First-principles data

- a-InGaZnO₄ cooled at a rate of 270 × 10¹² K/s, O atom (bonded to 2 Ga and 1 Zn at 1.84 to 2.03 Å), sample 6, generated by quenching, no defect introduced: LAK on r²SCAN geometries (remark: such values missed their lab check; a learned potential made the glass) quadrupole coupling C_Q of ¹⁷O 4.98 MHz